Simulation summary

| Formula | Symmetry | Theory | Nuclear quadrupole coupling constant (NQCC) of ¹²¹Sb [mm/s] |
|---|---|---|---|
| Cs2KSbF6 | I4/m | r²SCAN | 0.07 |